{"formula": "monoclinic hafnium oxide", "case": "sulfur at the oxygen position, O site, CN = 3 (Hf), d_avg = 2.08 Å, M = 1 μB (q = +3), 0 μB (q = +2)", "xc": "r²SCAN", "remark": "it has rearranged away from the named sites; one charge is never the lowest (negative U); the host also self-traps holes; such barriers missed their lab check, and real ones can be far lower", "classical activation energy for hole capture at charge +2, from the CC diagram [eV]": 0.24}
{"formula": "amorphous InGaZnO4 with 6.9 OH per nm²", "case": "surface Zn atom (bonded to 3 O, and to O of the adsorbate; 3.4 Å below the adsorbate-free surface's top heavy atom) beside the adsorbed product of the step O-Zr(NEtMe)3* + H2O → O-Zr(NEtMe)2(OH)* + HNEtMe (earlier: Zr(NEtMe)4 binds at O-H and loses NEtMe as HNEtMe), coverage 0.86 per nm²", "xc": "r2SCAN on r2SCAN+rVV10 geometries", "remark": "one small patch, and a learned potential made the glass; the surface is metastable, as it has a lower form; the product may have lower forms", "initial-state Bader charge of Zn (no core hole) [e]": 1.30, "atoms-in-molecules (AIM) charge on Zn with the core vacancy present and its charge counted [e]": 1.90}
{"formula": "W segregated to the coincidence interface between Mo(110) and Ru(0001)", "case": "ground-state site, 1 solute atom / 1.05 nm², 15:16 surface-cell match, in-plane rotation 24.7°, strain in Ru 3% and 0.9%", "xc": "r²SCAN", "remark": "an idealized interface, with no sites tried inside the Ru", "d_min(W-Mo) at the W solute [Å]": 2.73, "QTAIM charge of the W solute [e]": -0.16, "atomic volume of the W solute (Voronoi) [Å³]": 15.6}
{"formula": "amorphous In-Ga-O with In:Ga = 1:2", "case": "O atom (bonded to 2 In and 1 Ga; 2.92 Å from the defect) at interstitial H (charge +1; as a hydroxyl; nearest metals Ga at 2.3 Å, In at 2.5 Å, Ga at 2.7 Å, Ga at 2.8 Å and In at 3.1 Å)", "xc": "HSE06 on r2SCAN geometries", "remark": "such values missed their lab check; a learned potential made the glass", "NQCC C_Q for ¹⁷O [MHz]": 5.34}
{"formula": "beta-silicon nitride", "case": "carbon at the silicon position, charge -3, spin 1/2, about C1 symmetry, nucleus: Si with 4 N at 1.73 to 1.77 Å, 3.03 Å from the atom with the most spin", "xc": "PBEsol on HSE06 geometries", "remark": "this charge is never the stable one", "net spin within the atom's Voronoi cell [electrons]": 0.028}
{"formula": "GaN", "sg": "P63mc", "case": "ordered alloy with Al on 1 of 6 Ga sites, wurtzite structure, neutral Ga5AlN6 cell of symmetry P31m, in shear on (10-10) along [-12-10], other stresses relaxed", "xc": "PBEsol", "τ_true at shear strain γ = 1.4% [GPa]": 1.52, "τ_true at shear strain γ = 3.5% [GPa]": 3.81, "τ_true at shear strain γ = 7% [GPa]": 7.47, "τ_true at shear strain γ = 10.5% [GPa]": 10.8, "τ_true at shear strain γ = 14% [GPa]": 13.8, "τ_true at shear strain γ = 17.5% [GPa]": 16.1}
{"formula": "amorphous In-Ga-Zn-O (In:Ga:Zn = 4:2:3)", "case": "O atom (bonded to 2 In and 1 Ga; 2.90 Å from the defect) at an O vacancy holding two H (charge 0; as two H on metals; the missing O was bonded to 3 In; nearest metals In at 1.9 Å, In at 2.2 Å, In at 2.3 Å, Zn at 2.9 Å and Zn at 3.2 Å)", "xc": "r²SCAN", "remark": "such values missed their lab check; a learned potential made the glass", "NQCC C_Q for ¹⁷O [MHz]": 3.48, "asymmetry ηQ of the quadrupole coupling tensor": 0.52}
{"formula": "Ge(111), with one Cl on each top Ge atom", "case": "etch step (*Ge)3GeCl + HF(g) → (*Ge)2GeClF + *GeH (HF breaking the Ge-Ge back bond), 1.25 nm² cell", "xc": "HSE06-D3(BJ)//r2SCAN+rVV10 with a ωB97M-V cluster correction", "remark": "r2SCAN+rVV10 missed its lab check on barriers", "activation energy Ea with respect to the adsorbed reactant state [eV]": 2.58, "transition state energy ETS referenced to the free reactants [eV]": 2.45, "activation energy of the reverse reaction [eV]": 1.45}
{"formula": "amorphous In-Zn-O with In:Zn = 1:2", "case": "O atom (bonded to 2 In and 1 Zn; 3.61 Å from the defect) at an O vacancy holding one H (charge -1; as H on metal; the missing O was bonded to 4 In; nearest metals In at 1.9 Å, In at 2.2 Å, In at 2.3 Å, In at 2.7 Å and Zn at 2.9 Å)", "xc": "HSE06 on r2SCAN geometries", "remark": "such values missed their lab check; a learned potential made the glass; it may ionize in a larger cell; metals trap two of the electrons, and in HSE06 such forms are almost never as stable as charge +1; the sign means little, as η is near 1", "NQCC C_Q for ¹⁷O [MHz]": 4.90}
{"formula": "amorphous In-Ga-Zn-O (In:Ga:Zn = 2:1:2)", "case": "In atom (with a share of the trapped electrons; neighbours O at 2.12, 2.19, 2.39 and 2.42 Å; nearest metal In at 3.10 Å; 1.85 Å from the defect) at an O vacancy (charge 0; the missing O was bonded to 3 In; nearest metals In at 1.8 Å, In at 1.9 Å, In at 2.5 Å, In at 3.2 Å and Zn at 3.5 Å)", "xc": "HSE06 on r2SCAN geometries", "remark": "such values missed their lab check, which had only other elements; a learned potential made the glass", "¹¹⁵In nuclear quadrupole coupling constant (C_Q) [MHz]": 273, "asymmetry ηQ of the quadrupole coupling tensor": 0.33}
{"formula": "AlH₂⁻ formation through loss of neutral NH₃ in DEA to gaseous AlH₂(NH₃)", "xc": "B2GP-PLYP-D3(BJ)//ωB97X-D3(BJ)", "remark": "not checked against measurements", "thermodynamic energy threshold E_thr at 0 K [eV]": 0.02}
{"formula": "O-assisted conversion of the EtCp ligand on Ru(0001) (EtCp* + O* → cyclo[C(CHCH₃)CHCHCHCH]* + OH*)", "xc": "rev-vdW-DF2", "remark": "this method missed its lab check", "activation barrier with respect to the separately adsorbed reactants [eV]": 1.27}